Simulation summary

Calculations on La₂RhPt₉ [Cmmm, #65] with r2SCAN meta-GGA yield a nearest neighbours (Rh–Pt) of 2.67 Å, a nearest neighbours (Pt–Pt) of 2.69 Å and a nearest neighbours (La–Pt) of 3.12 Å.
With r2SCAN+U, we obtain for FrMgFeF₆ [Imma, #74] a nearest neighbours (Fe–F) of 1.92 Å, a nearest neighbours (Mg–F) of 1.94 Å and a nearest neighbours (Fr–F) of 3.12 Å.